formula  symmetry  theory  visible light transmission (VLT) through a 10 nm film [%]  width of the energy range where the principal components of Re ε differ in sign [eV]  mean imaginary part of the interband dielectric function from 800 to 2500 nm
Ca₃GaAlGe₂  #44  r²SCAN  26  0.36  8.4